Simulation summary

crystal, space group, case, functional, remark, result
elemental silicon, -, "Ni_i-Sn_Si associate, total magnetic moment 1 μB for q = +1 and 0 μB for q = 0", HISS, "the pair isn't bound at some charges; such barriers missed their lab check, and real ones can be far lower", "Marcus barrier for electron capture in charge state +1 1.82 eV; classical hole-capture energy barrier from the crossing of the configuration-coordinate curves, initial charge 0 0.20 eV; activation barrier for capture of a hole at charge 0, Marcus model 0.19 eV"
β-Si3N4, P63/m, "C on Si's site, net spin 0 μB at charge 0 and 1 μB at charge -1", DD-r2SCAN, "one charge is never the lowest (negative U); the carrier changes its orbital on the way; such barriers missed their lab check, and real ones can be far lower", "Marcus barrier for electron capture in charge state 0 0.03 eV; activation barrier for capture of a hole at charge -1, Marcus model 1.06 eV"
ordered Hf0.5Zr0.5O2, "Pc, #7", "point defect C_O, O position, neighbour shell 2 Hf + 2 Zr averaging 2.19 Å, spin moment 0 μB at q = +2, 1 μB at q = +1, metastable at q = +1", DD-r2SCAN, "it has rearranged away from the named sites; one charge is never the lowest (negative U); such barriers missed their lab check, and real ones can be far lower", Marcus barrier for electron capture in charge state +2 0.05 eV
monoclinic hafnium(IV) oxide, "P2_1/c, #14", "N_i-Ti_Hf associate, net spin moment: 1 μB for charge -2, 0 μB for charge -3, metastable defect configuration for charge -2", HSE, "one charge is never the lowest (negative U); the same atoms are lower as another defect; the host also self-traps holes; such barriers missed their lab check, and real ones can be far lower", "activation barrier for capture of a hole at charge -3, Marcus model 0.18 eV"
3C-SiC, F-43m, "W on Si's site, net spin 1 μB at charge +1 and 2 μB at charge 0", r²SCAN, "such barriers missed their lab check, and real ones can be far lower", "Marcus barrier for electron capture in charge state +1 0.00 eV; activation barrier for capture of a hole at charge 0, Marcus model 1.08 eV"
aluminium nitride, -, "H_i-Zn_Al associate, net spin moment: 0 μB for charge 0, 1 μB for charge -1, metastable defect configuration for charge 0", HISS, "one charge is never the lowest (negative U); other motions may carry the capture; one vibration describes it poorly; the carrier changes its orbital on the way; from an extrapolated curve; such barriers missed their lab check, and real ones can be far lower", "activation barrier for capture of a hole at charge -1, Marcus model 0.03 eV"
indium gallium zinc oxide, "P2/m, #10", "H_i-N_O associate, ordered cation arrangement, at the O site with 2 Ga and 2 Zn nearest neighbours, mean distance 2.03 Å, net magnetization 1 μB in charge state +1 and 0 μB in charge state 0, metastable structure in charge state 0", r²SCAN, "one charge is never the lowest (negative U); the pair isn't bound at some charges; from an extrapolated curve; such barriers missed their lab check, and real ones can be far lower", "Marcus barrier for electron capture in charge state +1 0.02 eV; classical hole-capture energy barrier from the crossing of the configuration-coordinate curves, initial charge 0 0.02 eV; activation barrier for capture of a hole at charge 0, Marcus model 0.03 eV"
beta-gallium sesquioxide, -, "point defect Re_Ga, gallium site having 6 oxygen neighbours, mean distance 2.00 Å, excess of spin-up over spin-down worth 0 μB at charge +4 and 1 μB at charge +3, charge +4 relaxed to a metastable form", HSE, "such barriers missed their lab check, and real ones can be far lower", Marcus barrier for electron capture in charge state +4 1.64 eV